DFT results

| Crystal | Space group | Case | Theory | Remark | Result | experimental value |
|---|---|---|---|---|---|---|
| PbTa2O6 | Pnma | temperature: 300 | Boltzmann equation in r2SCAN | - | mean lattice thermal conductivity in r2SCAN at 300 K 2.75 W/(m K); lattice thermal conductivity in its worst direction at 300 K by the Boltzmann equation in r2SCAN 1.69 W/(m K); ratio of the best direction's lattice thermal conductivity to the worst's at 300 K by the Boltzmann equation in r2SCAN 2.71; mean width of the phonons, as a share of their frequency, in r2SCAN at 300 K 3.2 %; share of the lattice thermal conductivity that is tunnelling between modes at 300 K by the Boltzmann equation in r2SCAN 24.10 % | - |
| WAlZnCuN$_4$ | I$\bar{4}$, #82 | temperature: 300 | Boltzmann equation in r2SCAN | - | mean lattice thermal conductivity in r2SCAN at 300 K 11.3 W/(m K); lattice thermal conductivity in its worst direction at 300 K by the Boltzmann equation in r2SCAN 10.69 W/(m K); ratio of the best direction's lattice thermal conductivity to the worst's at 300 K by the Boltzmann equation in r2SCAN 1.16; mean width of the phonons, as a share of their frequency, at 300 K by the Boltzmann equation in r2SCAN 1.92 %; share of the lattice thermal conductivity that is tunnelling between modes at 300 K by the Boltzmann equation in r2SCAN 1.26 % | - |
| CO2 | I-42d | temperature: 300 | Boltzmann equation in r2SCAN | - | mean lattice thermal conductivity in r2SCAN at 300 K 127.7 W/(m K); lattice thermal conductivity in its worst direction at 300 K by the Boltzmann equation in r2SCAN 125.26 W/(m K); ratio of the best direction's lattice thermal conductivity to the worst's at 300 K by the Boltzmann equation in r2SCAN 1.06; mean width of the phonons, as a share of their frequency, at 300 K by the Boltzmann equation in r2SCAN 0.36 %; share of the lattice thermal conductivity that is tunnelling between modes at 300 K by the Boltzmann equation in r2SCAN 0.29 % | - |
| ZnRuGdB$_6$ | Pbam, #55 | temperature: 300 | Boltzmann equation in r2SCAN | without scattering by spins | mean lattice thermal conductivity in r2SCAN at 300 K 8.2 W/(m K); lattice thermal conductivity in its worst direction at 300 K by the Boltzmann equation in r2SCAN 5.14 W/(m K); ratio of the best direction's lattice thermal conductivity to the worst's at 300 K by the Boltzmann equation in r2SCAN 2.50 | - |
| ScTlTe$_2$ | R$\bar{3}$m, #166 | temperature: 300 | Boltzmann equation in r2SCAN | - | mean lattice thermal conductivity in r2SCAN at 300 K 1.09 W/(m K); lattice thermal conductivity in its worst direction at 300 K by the Boltzmann equation in r2SCAN 0.90 W/(m K); ratio of the best direction's lattice thermal conductivity to the worst's at 300 K by the Boltzmann equation in r2SCAN 1.32; mean width of the phonons, as a share of their frequency, at 300 K by the Boltzmann equation in r2SCAN 4.27 %; share of the lattice thermal conductivity that is tunnelling between modes at 300 K by the Boltzmann equation in r2SCAN 7.53 % | - |
| BaCsSb | P6$_3$/mmc, #194 | temperature: 300 | Boltzmann equation in r2SCAN | - | mean lattice thermal conductivity in r2SCAN at 300 K 0.73 W/(m K); lattice thermal conductivity in its worst direction at 300 K by the Boltzmann equation in r2SCAN 0.73 W/(m K); ratio of the best direction's lattice thermal conductivity to the worst's at 300 K by the Boltzmann equation in r2SCAN 1.02; mean width of the phonons, as a share of their frequency, at 300 K by the Boltzmann equation in r2SCAN 5.90 %; share of the lattice thermal conductivity that is tunnelling between modes at 300 K by the Boltzmann equation in r2SCAN 12.00 % | - |
| ZrNi$_6$O$_8$ | Fm$\bar{3}$m, #225 | temperature: 300 | Boltzmann equation in r2SCAN | - | mean lattice thermal conductivity in r2SCAN at 300 K 35.0 W/(m K); lattice thermal conductivity in its worst direction at 300 K by the Boltzmann equation in r2SCAN 34.97 W/(m K); ratio of the best direction's lattice thermal conductivity to the worst's at 300 K by the Boltzmann equation in r2SCAN 1.00; mean width of the phonons, as a share of their frequency, at 300 K by the Boltzmann equation in r2SCAN 0.51 %; share of the lattice thermal conductivity that is tunnelling between modes at 300 K by the Boltzmann equation in r2SCAN 0.84 % | - |
| BiLaTeO$_6$ | P2$_1$2$_1$2$_1$, #19 | temperature: 300 | Boltzmann equation in r2SCAN | - | mean lattice thermal conductivity in r2SCAN at 300 K 1.38 W/(m K); lattice thermal conductivity in its worst direction at 300 K by the Boltzmann equation in r2SCAN 1.28 W/(m K); ratio of the best direction's lattice thermal conductivity to the worst's at 300 K by the Boltzmann equation in r2SCAN 1.13; mean width of the phonons, as a share of their frequency, in r2SCAN at 300 K 3.0 %; share of the lattice thermal conductivity that is tunnelling between modes at 300 K by the Boltzmann equation in r2SCAN 29.26 % | - |
| Be3SiAs2Te2 | P-4m2 | temperature: 300 | Boltzmann equation in r2SCAN | - | mean lattice thermal conductivity in r2SCAN at 300 K 64.7 W/(m K); lattice thermal conductivity in its worst direction at 300 K by the Boltzmann equation in r2SCAN 41.49 W/(m K); ratio of the best direction's lattice thermal conductivity to the worst's at 300 K by the Boltzmann equation in r2SCAN 1.84; mean width of the phonons, as a share of their frequency, at 300 K by the Boltzmann equation in r2SCAN 0.22 %; share of the lattice thermal conductivity that is tunnelling between modes at 300 K by the Boltzmann equation in r2SCAN 0.08 % | - |
| TiYSbO$_6$ | Pna2$_1$, #33 | temperature: 300 | Boltzmann equation in r2SCAN | - | mean lattice thermal conductivity in r2SCAN at 300 K 8.36 W/(m K); lattice thermal conductivity in its worst direction at 300 K by the Boltzmann equation in r2SCAN 6.76 W/(m K); ratio of the best direction's lattice thermal conductivity to the worst's at 300 K by the Boltzmann equation in r2SCAN 1.45; mean width of the phonons, as a share of their frequency, in r2SCAN at 300 K 1.3 %; share of the lattice thermal conductivity that is tunnelling between modes at 300 K by the Boltzmann equation in r2SCAN 6.64 % | - |
| Al$_2$Rh$_2$Ru$_2$TiZr | P$\bar{4}$m2, #115 | temperature: 300 | Boltzmann equation in r2SCAN | without scattering by electrons | mean lattice thermal conductivity in r2SCAN at 300 K 20.3 W/(m K); lattice thermal conductivity in its worst direction at 300 K by the Boltzmann equation in r2SCAN 20.19 W/(m K); ratio of the best direction's lattice thermal conductivity to the worst's at 300 K by the Boltzmann equation in r2SCAN 1.02 | - |
| orthorhombic perovskite lanthanum chromite | - | temperature: 300 | Boltzmann equation in r2SCAN | without scattering by spins | mean lattice thermal conductivity in r2SCAN at 300 K 5.8 W/(m K); lattice thermal conductivity in its worst direction at 300 K by the Boltzmann equation in r2SCAN 4.80 W/(m K); ratio of the best direction's lattice thermal conductivity to the worst's at 300 K by the Boltzmann equation in r2SCAN 1.33 | thermal conductivity = 0.04 W/(cm K) (perovskite) |
| GaGe$_2$Si$_4$As | R3m, #160 | temperature: 300 | Boltzmann equation in r2SCAN | - | mean lattice thermal conductivity in r2SCAN at 300 K 51.6 W/(m K); lattice thermal conductivity in its worst direction at 300 K by the Boltzmann equation in r2SCAN 35.73 W/(m K); ratio of the best direction's lattice thermal conductivity to the worst's at 300 K by the Boltzmann equation in r2SCAN 1.67; mean width of the phonons, as a share of their frequency, at 300 K by the Boltzmann equation in r2SCAN 0.28 %; share of the lattice thermal conductivity that is tunnelling between modes at 300 K by the Boltzmann equation in r2SCAN 0.44 % | - |
| VCaKO$_4$ | P$\bar{1}$, #2 | temperature: 300 | Boltzmann equation in r2SCAN | - | mean lattice thermal conductivity in r2SCAN at 300 K 1.05 W/(m K); lattice thermal conductivity in its worst direction at 300 K by the Boltzmann equation in r2SCAN 0.79 W/(m K); ratio of the best direction's lattice thermal conductivity to the worst's at 300 K by the Boltzmann equation in r2SCAN 1.82; mean width of the phonons, as a share of their frequency, at 300 K by the Boltzmann equation in r2SCAN 5.45 %; share of the lattice thermal conductivity that is tunnelling between modes at 300 K by the Boltzmann equation in r2SCAN 40.61 % | - |
| CeThON₂ | P3m1 | temperature: 300 | Boltzmann equation in r2SCAN | - | mean lattice thermal conductivity in r2SCAN at 300 K 4.9 W/(m K); lattice thermal conductivity in its worst direction at 300 K by the Boltzmann equation in r2SCAN 4.21 W/(m K); ratio of the best direction's lattice thermal conductivity to the worst's at 300 K by the Boltzmann equation in r2SCAN 1.23; mean width of the phonons, as a share of their frequency, at 300 K by the Boltzmann equation in r2SCAN 3.42 %; share of the lattice thermal conductivity that is tunnelling between modes at 300 K by the Boltzmann equation in r2SCAN 5.78 % | - |
| Ta$_3$ScS$_6$ | R32, #155 | temperature: 300 | Boltzmann equation in r2SCAN | - | mean lattice thermal conductivity in r2SCAN at 300 K 26.5 W/(m K); lattice thermal conductivity in its worst direction at 300 K by the Boltzmann equation in r2SCAN 11.52 W/(m K); ratio of the best direction's lattice thermal conductivity to the worst's at 300 K by the Boltzmann equation in r2SCAN 2.94; mean width of the phonons, as a share of their frequency, at 300 K by the Boltzmann equation in r2SCAN 0.40 %; share of the lattice thermal conductivity that is tunnelling between modes at 300 K by the Boltzmann equation in r2SCAN 0.35 % | - |
| Mg$_2$FeH$_6$ (magnesium iron hydride) | Fm$\bar{3}$m, #225 | temperature: 300 | Boltzmann equation in r2SCAN | - | mean lattice thermal conductivity in r2SCAN at 300 K 7.46 W/(m K); lattice thermal conductivity in its worst direction at 300 K by the Boltzmann equation in r2SCAN 7.46 W/(m K); ratio of the best direction's lattice thermal conductivity to the worst's at 300 K by the Boltzmann equation in r2SCAN 1.00; mean width of the phonons, as a share of their frequency, in r2SCAN at 300 K 6.7 %; share of the lattice thermal conductivity that is tunnelling between modes at 300 K by the Boltzmann equation in r2SCAN 7.00 % | - |
| ZnPt2O5 | Pmn21 | temperature: 300 | Boltzmann equation in r2SCAN | - | mean lattice thermal conductivity in r2SCAN at 300 K 27.8 W/(m K); lattice thermal conductivity in its worst direction at 300 K by the Boltzmann equation in r2SCAN 11.71 W/(m K); ratio of the best direction's lattice thermal conductivity to the worst's at 300 K by the Boltzmann equation in r2SCAN 4.54; mean width of the phonons, as a share of their frequency, at 300 K by the Boltzmann equation in r2SCAN 0.66 %; share of the lattice thermal conductivity that is tunnelling between modes at 300 K by the Boltzmann equation in r2SCAN 0.66 % | - |
| SmEr₉Bi₂Pt₂Sn₇Ge₃O₄₂ | P3̄m1 | temperature: 300 | Boltzmann equation in r2SCAN | - | mean lattice thermal conductivity in r2SCAN at 300 K 2.37 W/(m K); mean width of the phonons, as a share of their frequency, in r2SCAN at 300 K 4.1 %; share of the lattice thermal conductivity that is tunnelling between modes at 300 K by the Boltzmann equation in r2SCAN 28.75 % | - |
| BN (boron nitride) | F$\bar{4}$3m, #216 | temperature: 300 | Boltzmann equation in r2SCAN | - | mean lattice thermal conductivity in r2SCAN at 300 K 850.0 W/(m K); lattice thermal conductivity in its worst direction at 300 K by the Boltzmann equation in r2SCAN 849.76 W/(m K); ratio of the best direction's lattice thermal conductivity to the worst's at 300 K by the Boltzmann equation in r2SCAN 1.00; mean width of the phonons, as a share of their frequency, at 300 K by the Boltzmann equation in r2SCAN 0.00 %; share of the lattice thermal conductivity that is tunnelling between modes at 300 K by the Boltzmann equation in r2SCAN 0.00 % | thermal conductivity = 6 W/(cm K) (cubic, 300 K) |
| BeSiP2 | I-42d | temperature: 300 | Boltzmann equation in r2SCAN | - | mean lattice thermal conductivity in r2SCAN at 300 K 126.2 W/(m K); lattice thermal conductivity in its worst direction at 300 K by the Boltzmann equation in r2SCAN 123.55 W/(m K); ratio of the best direction's lattice thermal conductivity to the worst's at 300 K by the Boltzmann equation in r2SCAN 1.06; mean width of the phonons, as a share of their frequency, at 300 K by the Boltzmann equation in r2SCAN 0.24 %; share of the lattice thermal conductivity that is tunnelling between modes at 300 K by the Boltzmann equation in r2SCAN 0.39 % | - |
| BeFeGe | I4mm, #107 | temperature: 300 | Boltzmann equation in r2SCAN | - | mean lattice thermal conductivity in r2SCAN at 300 K 17.2 W/(m K); lattice thermal conductivity in its worst direction at 300 K by the Boltzmann equation in r2SCAN 15.04 W/(m K); ratio of the best direction's lattice thermal conductivity to the worst's at 300 K by the Boltzmann equation in r2SCAN 1.21; mean width of the phonons, as a share of their frequency, at 300 K by the Boltzmann equation in r2SCAN 0.87 %; share of the lattice thermal conductivity that is tunnelling between modes at 300 K by the Boltzmann equation in r2SCAN 0.34 % | - |
| NaIO3 | R3c | temperature: 300 | Boltzmann equation in r2SCAN | - | mean lattice thermal conductivity in r2SCAN at 300 K 1.19 W/(m K); lattice thermal conductivity in its worst direction at 300 K by the Boltzmann equation in r2SCAN 1.18 W/(m K); ratio of the best direction's lattice thermal conductivity to the worst's at 300 K by the Boltzmann equation in r2SCAN 1.03; mean width of the phonons, as a share of their frequency, at 300 K by the Boltzmann equation in r2SCAN 6.60 %; share of the lattice thermal conductivity that is tunnelling between modes at 300 K by the Boltzmann equation in r2SCAN 23.00 % | - |
| 2H delafossite copper aluminum oxide | - | temperature: 300 | Boltzmann equation in r2SCAN | - | mean lattice thermal conductivity in r2SCAN at 300 K 63.7 W/(m K); lattice thermal conductivity in its worst direction at 300 K by the Boltzmann equation in r2SCAN 55.66 W/(m K); ratio of the best direction's lattice thermal conductivity to the worst's at 300 K by the Boltzmann equation in r2SCAN 1.43; mean width of the phonons, as a share of their frequency, at 300 K by the Boltzmann equation in r2SCAN 1.32 %; share of the lattice thermal conductivity that is tunnelling between modes at 300 K by the Boltzmann equation in r2SCAN 0.34 % | CuAlO2 (delafossite, R-3m): thermal conductivity = 3.5 W/(m K) (298 K, bulk material) |